r2SCAN with half a core hole run on amorphous InGaZnO4 generated with a cooling rate of 3 K/ps, O atom (neighbours Ga at 1.94 Å (which has 5 O), In at 2.16 Å (5 O), In at 2.16 Å (6 O), Ga at 2.31 Å (5 O)), defect-free, melt-quenched sample 1, broadened by 1 eV, energy scale aligned to the experimental peak of ZnO (remark: such values missed their lab check; a learned potential made the glass) finished: O K-edge absorption onset at a cross section of 0.25 Mb = 531.76 eV, E_centroid (O K-edge XAS, 528–548 eV) = 538.99 eV, position of the 1st of 3 absorption peaks at the O K edge = 534.3 eV, O K-edge XAS peak position (peak 2 of 3) = 540.0 eV, photon energy at the 3rd of 3 O K-edge absorption maxima = 545.7 eV